Computed values

We ran r²SCAN on Cu2 Ge1 Hf1 S4 (Cm) and found that its E_f is -0.82 eV per atom.

When Ac1 F1 O1 (R-3m) is calculated with r2SCAN+rVV10, the E_f is -4.18 eV per atom.